- CuPt2, (0001) film, around 13 Å in thickness: DFT-PBEsol workfunction 5.79 eV
- Al5Ru6Ti in Cmmm: DFT-PBEsol average DOS within approximately ±0.4 eV of the Fermi level 0.727 states/eV per atom, GH 109.6 GPa, Young's modulus E in the Hill approximation 282.4 GPa, Poisson's ratio (Voigt–Reuss–Hill average) 0.288, aggregate compressional wave velocity VP 6.712 km/s, S-wave velocity of the polycrystalline material 3.659 km/s
- MoZr2Si6(001) in C222, thickness t = 6.7 Å: HISS+SOC theoretical VBM–CBM gap 0.00 eV
- stannite copper zinc germanium selenide in I-42m, Hf_{Zn} center, substituted fraction x = 1/4: DFT-HSE06 theoretical energy gap between occupied and unoccupied states 0.000 eV
- ordered InAs0.2Sb0.8 in Cm: MACE-MPA-0+D3(BJ) (machine-learned potential) bulk modulus B0 46 GPa
- PtSn3S6Se2 in P3m1, Sb_{Se} center (next to 3 Pt), substituted fraction x = 1/6: r2SCAN+D3(BJ) lattice parameter a 3.690 angstrom, c 23.36 angstrom, average distance from the dopant site to its 3 nearest neighbors 2.621 angstrom, relative change in mean atomic volume 0.516 %
- CoRh4(001) in C2/m, thickness t = 5.6 Å: SOGGA average DOS within approximately ±0.2 eV of the Fermi level 2.049 states/eV per atom, spin polarization near EF -2.10 %, largest local spin magnetic moment μ_spin 1.739 μB
- SrGe3 in I4/mmm, Ga_{Ge} center (site 2 of 2), substituted fraction x = 1/24: DFT-r2SCAN average DOS within approximately ±0.4 eV of the Fermi level 0.377 states/eV per atom